| Crystal | Case | Theory | Remark | Result |
|---|---|---|---|---|
| COOH on the (10-15) surface of ruthenium | - | rev-vdW-DF2 | - | net atoms-in-molecules (AIM) charge of the adsorbate -0.40 e; work function change upon adsorption at one adsorbate per 1.35 nm² 0.17 eV; highest unscaled harmonic adsorbate frequency ω<sub>max</sub> 3586 cm^-1 |
| MoOCl4 adsorbed on dried amorphous SiO2, with strained, exposed Si and 1.4 free OH per nm² | coverage 0.69 per nm², intact | r²SCAN+rVV10 | one small patch, and a learned potential made the glass; the surface is metastable, as it has a lower form; at best metastable, as a reacted form is lower in r2SCAN+rVV10 | net QTAIM charge of the adsorbate -0.04 e; vacuum level shift upon adsorption -0.31 eV |
| CH<sub>2</sub>C(C)O on the (111) surface of molybdenum | - | rev-vdW-DF2 | - | net atoms-in-molecules (AIM) charge of the adsorbate -1.71 e; work function change upon adsorption at one adsorbate per 1.2 nm² -0.06 eV; highest unscaled harmonic adsorbate frequency ω<sub>max</sub> 3124 cm^-1 |
| C-precovered Rh(111) (4.0 C per nm²) with adsorbed C<sub>2</sub>H<sub>4</sub> | A = 1.01 nm² | rev-vdW-DF2 | - | net atoms-in-molecules (AIM) charge of the adsorbate 0.03 e; ΔWF on adsorption -0.53 eV; highest unscaled harmonic adsorbate frequency ω<sub>max</sub> 3105 cm^-1 |